Computed values

BaAu$_2$SnSeS$_3$ (P1, No. 1); rMS-RPBEl; calculated band gap 0.87 eV
γ-MnS (P63mc), at 0.5 GPa; HSE06 hybrid DFT (remark: not the ground state); largest spin moment on one atom 4.513 μB; vs observed: MnS (wurtzite, P63mc) at ambient pressure: ordered moment = 5 μB (for Mn)
Ho$_2$CN$_2$O$_2$ (P$\bar{3}$m1, No. 164); HSE06 hybrid DFT; net moment 1.14 μB/atom
Fe$_5$Ge$_2$ (Ibam, No. 72); SevenNet-0 (machine-learned potential); volume 12.6 Å³/atom
Na2BaSiSe4 (I-42m); GGA-PBEsol; mean electron mass 0.43 m_e
Hf3TiRh4Si4 (Pm); HSE06 hybrid DFT; calculated band gap 0.00 eV
Pd6CdSb (P4/mmm); WC; density of states within about 0.2 eV of the Fermi level 0.660 states/eV per atom
Re$_3$HfS$_4$Te$_4$ (R3m, No. 160); MACE-MPA-0 (machine-learned potential); bulk modulus 60 GPa